## Cu1 Rh1 (Cmmm, no. 65)
r2SCAN results
theoretical band gap: 0.00 eV

## tetragonal silicon(IV) sulfide (I-42d, no. 122), +1.5% biaxial strain in the (001) plane, other dimensions held
PBE+D3(BJ) results
E(ε) − E(0): 1.752 meV atom⁻¹
average in-plane stress (tensile positive): 0.864 GPa